First-principles data

monoclinic ZrHf2S2Se4 (C2, monoclinic)
functional: DFT-HSE06
computed band gap: 1.29 eV

cubic MgHfIrAl (F-43m, cubic)
functional: OFR2
mean electron mass: 1.26 m_e

TaNbCN (Pmn21)
functional: MACE-MPA-0 (machine-learned potential)
remark: without LO-TO splitting
top optical phonon: 680 cm-1

rhombohedral H4SnNCl3 (R3, rhombohedral), external pressure of 3 GPa
functional: HSE06+D3
lowest optical phonon at the zone centre (negative if imaginary): 51.40 cm⁻¹

wurtzite AlSb (P63mc), +1.5% biaxial strain in the (0001) plane
functional: PBEsol+D3
energy relative to the unstrained cell: 4.541 meV/atom
mean in-plane stress, positive in tension: 1.788 GPa

cubic NaLiAgP (F-43m, cubic)
functional: DFT-PBEsol
lowest optical phonon at the zone centre (negative if imaginary): 116.2 cm⁻¹

K4CdAs2 (R-3m), on the lattice of K4CdP2
functional: M06-2X
computed smallest direct gap: 3.031 eV

Mg4LaCd (P4/mmm)
functional: DFT-PBEsol
energy of formation: -0.08 eV/atom

monoclinic HfTe2 (C2/m, monoclinic)
functional: MS2
computed band gap: 0.00 eV

Ti3Ga5 (Pmmm)
functional: vdW-DF3-opt1
density of states within about 0.2 eV of the Fermi level: 0.519 states/eV per atom

VB (Pnma)
functional: DFT-r2SCAN
energy of formation: -0.91 eV/atom
expt.: VB (Cmcm): formation enthalpy -138.49 kJ/mol (298 K)

tetragonal MnRh2Al3 (P4/mmm, tetragonal), under biaxial strain of +1.5% in the (001) plane
functional: DFT-PBEsol
density of states within about 0.2 eV of the Fermi level: 0.473 states/eV per atom
spin polarisation near the Fermi level: -65.01 %
largest spin moment on one atom: 1.668 μB
energy relative to the unstrained cell: 5.781 meV/atom
mean in-plane stress, positive in tension: 4.482 GPa